{"compound": "amorphous ternary oxide containing indium and zinc in a mole ratio of 1 to 2", "system": "Zn atom (bonded to 4 O; 3.83 Å from the defect) at an O vacancy holding two H (charge 0; as two H on metals; the missing O was bonded to 1 In and 3 Zn; nearest metals Zn at 1.8 Å, In at 1.8 Å, Zn at 2.2 Å, Zn at 2.7 Å and In at 3.2 Å)", "method": "r2SCAN", "remark": "not checked against measurements; a learned potential made the glass; with the core hole its sign may differ", "initial-state ΔBE(Zn 1s) vs. the Zn mean in the defect-free film [eV]": -0.70, "initial-state Zn 1s core-level binding energy shift relative to the same atom in the defect-free structure [eV]": -0.35}
{"compound": "a-InGaZnO4 at a low density of 5.24 g/cm³", "system": "Zn atom (bonded to 3 O; to 4 O without the defect; 2.53 Å from the defect) at an O vacancy with one H 2.8 Å away (charge -1; as H on metal; the missing O was bonded to 2 Ga and 2 Zn; the metals nearest to the vacant site are Ga at 1.5 Å, Ga at 1.6 Å, Zn at 2.5 Å, Zn at 2.8 Å and Ga at 3.6 Å)", "method": "r2SCAN", "remark": "not checked against measurements; a learned potential made the glass; metals trap two of the electrons, and in HSE06 such forms are almost never as stable as charge +1; without the cell's charged background, about 0.2 eV higher per unit of positive charge; with the core hole its sign may differ", "initial-state ΔBE(Zn 1s) vs. the Zn mean in the defect-free film [eV]": 0.81, "initial-state Zn 1s core-level binding energy shift relative to the same atom in the defect-free structure [eV]": 0.13}